Task: estimate the DFT-r2SCAN result for Au-197 Moessbauer spectrometry of Au1 Ca4 Cu1 N2 in Amm2.
Answer: quadrupole splitting ΔE_Q of Au -2.22 mm/s, gold electric field gradient (V_zz) -20.4 ×10²¹ V/m² and asymmetry parameter η of the Au EFG tensor 0.42

Task: estimate the HSE06 + SOC result for positive charge carriers (holes) in Ge2 La1 Li1 in Pnma.
Answer: absolute Seebeck coefficient S(T = 600 K) at doping level N = 1e+18 cm⁻³ 5 μV K⁻¹, absolute Seebeck coefficient S(T = 600 K) at doping level N = 1e+19 cm⁻³ 5 μV K⁻¹, absolute Seebeck coefficient S(T = 600 K) at doping level N = 1e+20 cm⁻³ 6 μV K⁻¹ and absolute Seebeck coefficient S(T = 600 K) at doping level N = 1e+21 cm⁻³ 5 μV K⁻¹

Task: estimate the DFT-r2SCAN result for C3 In2 N6 in R3̄c (at a temperature of 600 K).
Answer: 4ph percentage of the scattering rate of heat-carrying modes 12 and percentage contribution of tunneling to thermal conductivity 17

Task: estimate the r2SCAN+rVV10 result for monolayer HfS₃ stacked on monolayer BiITe.
Answer: interface dipole barrier -0.018 eV

Q: What does r2SCAN + SOC give for Al2 Mn1 Ni8 in C2/m?
A: The magnetic anisotropy energy density is 0.46 MJ/m³, the magneto-crystalline anisotropy energy E_MCA is 0.12 meV per magnetic atom, the anisotropy field is 1.8 T, the magnetic hardness parameter κ is 1.16 and the upper limit of the energy product is 86 kJ/m³.

Q: What does r2SCAN + SOC give for Ga1 Pt2 V1 in P4/mmm?
A: The magnetic anisotropy energy density is -2.03 MJ/m³ and the magneto-crystalline anisotropy energy E_MCA is -0.74 meV per magnetic atom.

Task: estimate the DFT-r2SCAN result for Al2 Ca1 N4 Si1 in Pmn2₁.
Answer: highest linear electro-optical (Pockels) coefficient 0.38 pm/V, largest product of the cubed refractive index and the Pockels coefficient 3.59 pm/V and largest n³r divided by the dielectric constant along the field 0.39 pm/V

Q: What does a learned potential give for amorphous Sb20Ge11Se51.1S17.9?
A: The average coordination number is 2.460.

Task: estimate the PBE0 result for a N–vacancy defect pair (N(O)–V(Al)) in rhombohedral perovskite LaAlO₃ (remark: the host may rearrange around N_O–v_Al(+4)).
Answer: ε(2+/4+) − E_v 1.98 eV

Task: estimate the r2SCAN shifted to the HSE06 gap result for K2Na2IO6 in C2/m.
Answer: optical absorption coefficient for vertical transitions at a wavelength of 589 nm 45 per μm

Task: estimate the MS2 result for honeycomb Li₂IrO₃.
Answer: magnetic moment per atom 0.00 Bohr magnetons per atom

Q: What does r2SCAN + SOC give for Fe1 Mo1 Ta2 in P4/mmm?
A: The magnetic anisotropy energy density is 4.89 MJ/m³ and the magneto-crystalline anisotropy energy E_MCA is 1.9 meV per magnetic atom.

Task: estimate the HSE06 + SOC result for Al0.375Ga0.625As0.25Sb0.75/In0.25Al0.75As0.25Sb0.75 on InAs(001).
Answer: band offset CBM(second layer) − CBM(first layer) 0.349 eV and computed E_g(first layer) 0.948 eV

Task: estimate the r2SCAN+rVV10 result for Cs3 O2 Pd1 in Pnnm.
Answer: mean Bader charge on cesium atoms 0.77 e, mean Bader charge on palladium atoms 0.08 e and mean Bader charge on oxygen atoms -1.19 e

Task: estimate the r2SCAN + SOC result for C1 Co1 Y2 in Immm.
Answer: Y orbital moment for magnetization along the b axis -0.005 Bohr magnetons

Task: estimate the r2SCAN+rVV10 result for Rb6InS4 in P63mc.
Answer: cell volume per atom 34.4 Å3/atom

Q: What does r2SCAN + SOC give for Te1 V2 in P4/nmm?
A: The tellurium orbital moment m_orb for S ∥ c is 0.005 Bohr magnetons and the orbital magnetic moment of tellurium with spins along the a axis is 0.002 Bohr magnetons.

Task: estimate the r2SCAN + SOC result for Ag1 Mn1 O8 Se2 in C2/m.
Answer: orbital moment per Mn atom for M ∥ [−0.19 0.11 1] -0.020 Bohr magnetons

Q: What does r2SCAN+rVV10 give for a neutral Sn-site vacancy in Cd1 Cu2 Sn1 Te4 in I4̄2m (Sn-rich) (remark: ends as Cu on Sn's site, 4.4 Å from a vacancy of Cu)?
A: The ΔM_net is 0.0 Bohr magnetons.

Task: estimate the r2SCAN+rVV10 with HSE06 band edges result for rhombohedral GeTe(112̄0) on AlSb(110) (remark: this method missed its lab check).
Answer: band offset VBM(film) − VBM(substrate) 0.41 eV

Task: estimate the HSE06 + SOC result for holes in monoclinic NiP2 in C2/c.
Answer: maximum PF/τ at 300 K with a Seebeck coefficient of at least 100 μV/K in magnitude 9.4 ×10¹⁰ W/(m K² s)

Q: What does DFT-r2SCAN give for a neutral Pt-site vacancy in AuCd-type MoPt (Pt-rich) (remark: ends as Mo on Pt's site, 4.8 Å from a vacancy of Mo)?
A: The defect formation energy is 2.78 eV.

Task: estimate the r2SCAN + SOC result for Co1 Ir5 W2 in Amm2.
Answer: Co orbital moment for magnetization along the b axis 0.059 Bohr magnetons

Task: estimate the DFT-r2SCAN result for amorphous Sr0.7Si0.3O1.3 on GaN (remark: a learned potential made the glass).
Answer: dielectric layer mass density 3.875 g cm⁻³ and high-frequency dielectric constant of the insulator 2.813